Q: What does r²SCAN give for CsBrCl2 (space group P63/mmc) (remark: doubtful)?
A: The direction-averaged hole mass mh (harmonic mean) is 2.337 mₑ.

Q: What does r²SCAN give for AuGaSSe (space group I212121)?
A: The direction-averaged hole mass mh (harmonic mean) is 0.868 mₑ.

Task: estimate the LDA result for AsS5F (space group P1).
Answer: direction-averaged hole mass mh (harmonic mean) 0.611 mₑ

Task: estimate the GGA-PBEsol result for InAsO4 (space group Cmcm).
Answer: direction-averaged hole mass mh (harmonic mean) 1.667 mₑ, Hill-averaged shear modulus GH 39.91 GPa, aggregate Young's modulus Y (VRH) 101.9 GPa, highest zone-center phonon frequency of the computed cell 872.9 1/cm, Poisson's ratio from the Hill-averaged bulk and shear moduli 0.277 and isotropic aggregate VP 4.932 km/s

Task: estimate the r²SCAN result for Au2Al2SSe3 (space group C2).
Answer: direction-averaged hole mass mh (harmonic mean) 1.067 mₑ, Hill-averaged shear modulus GH 15.43 GPa, aggregate Young's modulus Y (VRH) 39.96 GPa, highest zone-center phonon frequency of the computed cell 392.4 1/cm, Poisson's ratio from the Hill-averaged bulk and shear moduli 0.295 and isotropic aggregate VP 2.904 km/s

Task: estimate the HSE result for AgCuIn2SeS3 (space group P1).
Answer: direction-averaged hole mass mh (harmonic mean) 0.396 mₑ and AgCuIn2Se4–AgCuIn2S4 mixing energy (I-4 endmembers as reference) 2.746 meV/atom

Q: What does GGA-PBEsol give for MgCdZnO3 (space group P3m1) (remark: doubtful)?
A: The direction-averaged hole mass mh (harmonic mean) is 0.517 mₑ.

Q: What does GGA-PBEsol give for Ag2Al2STe2Se (space group C2) (remark: doubtful)?
A: The direction-averaged hole mass mh (harmonic mean) is 0.362 mₑ.

Q: What does rVV10 give for SbSeS (space group Cm) (remark: doubtful)?
A: The direction-averaged hole mass mh (harmonic mean) is 0.608 mₑ.

Q: What does r2SCAN+rVV10 give for Al6Sn5 (space group R-3c)?
A: The direction-averaged hole mass mh (harmonic mean) is 0.096 mₑ.

Task: estimate the MS-B86bl result for ZrSi2C3 (space group Pmm2) (remark: doubtful: the gap is so narrow that the bands may be inverted).
Answer: direction-averaged hole mass mh (harmonic mean) 0.981 mₑ

Task: estimate the r²SCAN result for MgIn2GeN4 (space group I-42m).
Answer: direction-averaged hole mass mh (harmonic mean) 0.339 mₑ